First-principles data

Q: What does GGA-PBEsol give for Ru–Si vacancy pair in ruthenium monosilicide (space group Pm-3m) (remark: not checked against measurements)?
A: The binding energy (positive if they attract) (Si vacancy and Ru vacancy) is -0.23 eV.

Q: What does RPBE ΔSCF on r2SCAN+rVV10 geometries give for an N atom (bonded to H and 2 C, and to Cu of the surface) of intact adsorbed HNMe2 on bare Cu(111) surface (adsorbate coverage of 1.14 per nm²) (remark: its lab check passed, but had no case like this)?
A: The core-level N 1s binding energy (from the Fermi level, calibrated to one measured line) is 399.89 eV.

Task: estimate the ωB97M-V//r2SCAN+rVV10 with a CCSD(T) cluster correction result for the reaction SiH4(g) + H* → SiH3* + H2(g) (exchange with a surface group; the molecule's Si atom gives one of its own H atoms to the leaving group, and takes the surface's) at a surface Si atom on H-terminated Si(001)-(2×1) under +3.0% biaxial strain (2.51 nm² surface cell) (remark: not checked against measurements).
Answer: adsorption energy before reaction (negative if bound) -0.28 eV, reaction energy (from the separated reactants to the separated products) -0.14 eV, reaction energy (from the separated reactants to the adsorbed products, before desorption) -0.15 eV and desorption energy of the gaseous product 0.02 eV

Task: estimate the GGA-PBEsol result for the perovskite modification of SrZrO3 (epitaxial (001) film, in-plane biaxial strain of 0%, orthorhombic Pnma, pseudocubic a ≤ b, monodomain, 0 K, strain held fixed) (remark: not checked against measurements).
Answer: lowest principal static permittivity 35.3, middle principal static permittivity 39.7 and highest principal static permittivity 41.0

Task: estimate the HISS result for an O vacancy near the interface of HfO2 on SiO2 on Si(001) (4.5 Å into the amorphous HfO2 from interface 2, the first interface of SiO2 with HfO2, total charge +1, reaction: H in the O vacancy → the vacancy + H on a nearby anion) (remark: one path at one site in one model; not checked against measurements).
Answer: forward barrier 2.18 eV, reverse barrier 0.70 eV and reaction energy (final less initial state) 1.48 eV

Task: estimate the HSE06 on r2SCAN geometries result for a Ga atom (with a share of the trapped electrons; neighbours O at 1.86, 1.99, 2.03 and 2.07 Å; nearest metal Ga at 2.61 Å; 1.84 Å from the defect) at an O vacancy (charge 0; the missing O was bonded to 3 Ga; nearest metals Ga at 1.6 Å, Ga at 1.8 Å, Ga at 2.4 Å, Zn at 2.7 Å and Ga at 3.5 Å) in non-crystalline In–Ga–Zn oxide with [In]:[Ga]:[Zn] = 1:2:1 (remark: such values missed their lab check; a learned potential made the glass).
Answer: quadrupole coupling C_Q of ⁷¹Ga 20.6 MHz and field-gradient asymmetry η 0.82

Q: What does rev-vdW-DF2 give for HCO(ads) → CO(ads) + H(ads) on hexagonal MoSi2(10-11) (Si termination) (remark: this method missed its lab check; the saddle has no imaginary mode on a rigid slab; a much lower path may exist; the saddle is mainly another motion than the bond's breaking)?
A: The activation barrier from the adsorbed reactant is 1.25 eV.

Task: estimate the r²SCAN result for Pd-Si divacancy in Pd2Si (space group P-62m) (remark: not checked against measurements; the vibrations may not be converged with the k-points; a lower path may exist; may depend on the cell's size; the crystal distorts easily, so it may depend on the cell; may be far off, as the crystal is nearly unstable; an unusually small prefactor, for which the harmonic approximation is untested).
Answer: Vineyard attempt frequency (along c) 0.054 THz

Q: What does r2SCAN+rVV10 on r2SCAN geometries give for an Sr atom dissolved interstitially in amorphous SiO2 (EF = E_CBM − Eg/2) (remark: not checked against measurements; a learned potential made the glass)?
A: The most stable charge state is 2 e.

Q: What does r2SCAN with HSE06 band edges give for a nitrogen dopant on an oxygen site in alpha-aluminum oxide (at the chemical-potential limit giving the lowest formation energy, Δμ(N) = -1.03 eV, Δμ(O) = -4.03 eV (elemental references)) (remark: an unsure finite-size correction; not checked against measurements)?
A: The formation energy with Fermi level at valence band top (charge +5) is -3.56 eV and the formation energy with Fermi level at valence band top (charge +4) is -2.50 eV.

Task: estimate the LAK on r2SCAN geometries result for ZnO (P63mc) with Al on 1.39% of the Zn sites (5.9×10²⁰ cm⁻³) (periodic array of neutral dopants, at the undoped r2SCAN lattice, no spin-orbit coupling) (remark: the same calculation in HSE06 missed its lab check).
Answer: calculated change in the band gap (undoped host with as many electrons in jellium) -0.004 eV, rise of the absorption edge (undoped host with as many electrons in jellium) 0.920 eV, optical effective mass (undoped host with as many electrons in jellium) 0.398 m_e and unscreened plasma energy (undoped host with as many electrons in jellium) 1.43 eV

Q: What does r²SCAN give for an In atom (bonded to 6 O; 2.72 Å from the defect) (the lower in shift of 2 such) at interstitial H (charge +1; as a hydroxyl; nearest metals In at 2.7 Å, In at 2.7 Å, In at 2.7 Å, In at 2.8 Å and In at 2.9 Å) in a-In2O3 (remark: not checked against measurements; a learned potential made the glass; without the cell's charged background, about 0.2 eV higher per unit of positive charge; with the core hole its sign may differ)?
A: The initial-state In 1s binding-energy shift (relative to its element's mean in the defect-free film) is -0.61 eV and the initial-state In 1s binding-energy shift (relative to the same atom without the defect) is 0.00 eV.

Q: What does transition-state theory on rev-vdW-DF2//r2SCAN+rVV10 (no better than guessing on published processes) give for the initial uptake of MoF6 after the inhibitor bis(dimethylamino)dimethylsilane (100 Pa; a full layer wherever it stays) on clean W(110) vs. a-Si3N4 bearing 4.3 NH2/nm² and 4.3 NH/nm² (under 10 Pa of precursor) (remark: this method missed its lab check on sticking probabilities; first steps on ideal surfaces, not a film's selectivity; one patch of a glass that a learned potential made; the slab has a lower form; this approach missed its lab check on selectivity; uptake on W(110) may be too high)?
A: The log10 of the uptake rate on W(110) over that on Si3N4 (250 °C) is 2.2, the log10 of the uptake rate on W(110) over that on Si3N4 (400 °C) is 2.9 and the log10 of the uptake rate on W(110) over that on Si3N4 (550 °C) is 3.3.

Task: estimate the HSE06 result for a copper dopant on a titanium site in rutile titanium dioxide (charge -2, spin 1/2, about C2h symmetry, nucleus: Ti with 6 O at 1.85 to 2.12 Å, 3.44 Å from the atom with the most spin, mean of 2 alike) (remark: hardly checked against measurements for such a metal).
Answer: isotropic ⁴⁷Ti hyperfine coupling a -0.80 MHz and axial ⁴⁷Ti hyperfine coupling b (A∥ = a + 2b) -0.28 MHz

Q: What does r²SCAN give for a titanium dopant on a nickel site in nickel disilicide (space group Fm-3m) (remark: the real crystal may never be dilute in its defects)?
A: The relaxation volume (192-site supercell) is 13.5 Å³, the distance from the defect atom to the nearest Si atom is 2.47 Å and the Bader charge of the Ti defect atom is 1.14 e.

Q: What does transition-state theory on rev-vdW-DF2//r2SCAN+rVV10 give for the reaction Ta(NtBu)(NMe2)3 → C10H26N4Ta* + H* (by C-H scission; Ta(NtBu)(NMe2)3 = (tert-butylimido)tris(dimethylamido)tantalum) at a full inhibitor layer of butanethiol (bound by BuSH → C4H9* + S* + ½ H2; 2.7 per nm²) on pristine W(110) (A = 1.48 nm², P = 10 Pa) (remark: not checked against measurements; assumes that the H is carried off; with estimated vibrations)?
A: The log10 of the net rate per site in s⁻¹, ignoring competing reactions (150 °C) is -11.1, the log10 of the net rate per site in s⁻¹, ignoring competing reactions (250 °C) is -10.3 and the log10 of the net rate per site in s⁻¹, ignoring competing reactions (350 °C) is -9.7.

Task: estimate the transition-state theory on rev-vdW-DF2//r2SCAN+rVV10 result for the reaction Hf(NMe2)4 → Hf(NMe2)3* + NMe2* (Hf(NMe2)4 = tetrakis(dimethylamido)hafnium) at a full inhibitor layer of (dimethylamino)trimethylsilane (bound by SiMe3(NMe2) → SiC5H14N* + ½ H2; 2.0 per nm²) on pristine Mo(110) (A = 1.54 nm², P = 10 Pa) (remark: not checked against measurements; the inhibitors move aside, over an unknown barrier; with estimated vibrations).
Answer: log10 of the rate constant of the reaction from the adsorbed state in s⁻¹ (250 °C) -4.5

Q: What does LDA give for Sn-alloyed polar Pca2₁ HfO2 with Sn on 6.25% of cation sites (single-domain (111) epitaxial film at -2% in-plane biaxial strain, single Hf30Sn2O64 SQS, 1 ∥ long axis, 3 ∥ polarization defined relative to the fluorite phase) (remark: not checked against measurements)?
A: The elastic constant C44 is 99 GPa, the elastic constant C55 is 108 GPa and the elastic constant C66 is 152 GPa.

Task: estimate the rev-vdW-DF2//r2SCAN+rVV10 result for the reaction Mo(PhEt)2 → Mo(PhEt)* + PhEt* (Mo(PhEt)2 = bis(ethylbenzene)molybdenum) at a full inhibitor layer of butanal (bound by butanal → C4H7O* + ½ H2; 5.6 per nm²) on clean TiN(100) surface (1.78 nm² supercell) (remark: not checked against measurements; a structure isn't fully relaxed; a surface atom is drawn up, over an unknown barrier; from a constrained structure, not a true saddle; the inhibitors move aside, over an unknown barrier).
Answer: transition-state energy (relative to the separated reactants) 7.79 eV and shift of the transition-state energy by the inhibitor (inhibited less uninhibited surface, each at its best site) 7.58 eV

Q: What does LAK on r2SCAN+rVV10 geometries give for 2H-MoSe2 (P63/mmc) with As on 6.25% of the Se sites (2.0×10²¹ cm⁻³) (bulk layered crystal, periodic array of neutral dopants, at the undoped r2SCAN+rVV10 lattice, no spin-orbit coupling) (remark: the same calculation in HSE06 missed its lab check)?
A: The optical effective mass along c (undoped host with as many holes in rigid bands) is 1.57 m_e and the optical effective mass perpendicular to c (undoped host with as many holes in rigid bands) is 0.903 m_e.

Q: What does ωB97M-V//r2SCAN+rVV10 with a CCSD(T) cluster correction give for the reaction Cl* + H* → HCl(g) (recombinative desorption; both atoms leave one Ge atom) with both atoms from the first of two neighbouring top atoms that aren't dimerised (GeH-Cl and GeH-H) on otherwise H-covered Ge(001)-2×1 (2.56 nm² cell) (remark: r2SCAN+rVV10 missed its lab check on barriers)?
A: The activation barrier is 2.18 eV and the reverse barrier (from the adsorbed products) is 0.70 eV.

Task: estimate the r2SCAN+rVV10 result for a neutral P atom on C's site in H-covered 4H-SiC(0001) (0.98 nm² cell) (remark: a state is metallic, and so sensitive to the k-mesh; charges from the smooth valence density).
Answer: Bader charge of the P atom (in the second atomic layer) -1.96 e, Bader charge of the P atom (in the fourth atomic layer) -2.04 e and Bader charge of the P atom (in the sixth atomic layer) -2.07 e

Task: estimate the r2SCAN+rVV10 result for the reaction 1/2 I2(g) → I(surface) on initially bare NiAl(110), after adsorbing 8.7 I per nm² (0.92 nm² cell) (remark: this method missed its lab check; a rebuilt layer, which a real surface needn't reach).
Answer: mean reaction energy (from zero up to this coverage) -1.40 eV and mean reaction energy (from 4.3 per nm² up to this coverage) -0.95 eV

Task: estimate the optB88-vdW//rev-vdW-DF2 result for Al-terminated γ-TiAl(110) bearing a NH2 adlayer (surface cell area 1.37 nm²) (remark: not checked against measurements; the surface itself rearranges; at best metastable in rev-vdW-DF2).
Answer: mean formation energy per adsorbate (13.1 per nm², against NH3(g) and H2(g)) -0.64 eV and mean formation energy per adsorbate (16.1 per nm², against NH3(g) and H2(g)) -0.41 eV

Q: What does RPBE//r2SCAN+rVV10 give for the reaction MoF6 → MoF5* + F* on bare cubic TaN(100), distorted (1.54 nm² supercell) (remark: not checked against measurements; its electronic state is in doubt; the ideal slab's distortion is peculiar to this cell)?
A: The reaction energy (from the separated reactants to the adsorbed products) is -5.65 eV.

Task: estimate the ωB97M-V//ωB97X-D3(BJ) result for gaseous NiCp(OH) (name: (cyclopentadienyl)(hydroxo)nickel).
Answer: ground-state spin multiplicity 3

Task: estimate the scalar-relativistic ωB97M-V result for the Ge + Cs system (two neutral atoms in free space) (lowest state found, referenced to the free atoms) (remark: not checked against measurements).
Answer: interaction energy (2.2 Å apart) 1.837 eV, interaction energy (2.4 Å apart) 0.461 eV, interaction energy (2.6 Å apart) -0.424 eV and interaction energy (2.8 Å apart) -1.110 eV

Q: What does PBE0-D3(BJ)//ωB97X-D3(BJ) give for the gas-phase dissociative electron attachment e⁻ + W(SiMe3)F5 → WF5⁻ + SiMe3 (remark: not checked against measurements)?
A: The thermochemical threshold energy at 0 K is -0.35 eV.

Task: estimate the LDA result for (Ca, Ti)-codoped w-AlN with Ca on 8.33% and Ti on 8.33% of cation sites ((0001) thin film under +3% biaxial strain, one quasirandom Al40Ca4Ti4N48 supercell) (remark: not checked against measurements).
Answer: longitudinal sound speed along c at open circuit 8.99 km/s

Task: estimate the r²SCAN result for an O atom (bonded to 2 In and 1 Zn; 3.60 Å from the defect) at interstitial H (charge +1; as a hydroxyl; nearest metals In at 2.8 Å, In at 2.8 Å, Ga at 2.8 Å, In at 2.9 Å and Ga at 2.9 Å) in a-InGaZnO4 at a low density of 4.75 g/cm³ (remark: not checked against measurements; a learned potential made the glass; without the cell's charged background, about 0.2 eV higher per unit of positive charge; with the core hole its sign may differ).
Answer: initial-state O 1s binding-energy shift (relative to its element's mean in the defect-free film) 0.00 eV and initial-state O 1s binding-energy shift (relative to the same atom without the defect) 0.33 eV

Task: estimate the PBE0-D3(BJ) result for gaseous RhCp(CO)(OH2).
Answer: dipole moment 2.99 D, HOMO energy -4.88 eV, calculated HOMO-LUMO gap 3.50 eV, zero-point energy 308.2 kJ/mol, standard entropy at 298 K 417 J/(mol K) and harmonic wavenumber of the strongest infrared band 2041 cm-1

Q: What does r²SCAN give for an O vacancy with added F near the interface of amorphous Al2O3 on amorphous In3GaZn2O8 (2.2 Å into the amorphous Al2O3 from interface 1) (remark: one site in one model; not checked against measurements)?
A: The binding energy (positive if bound) relative to a free F atom (charge +1 before and after) is 6.86 eV.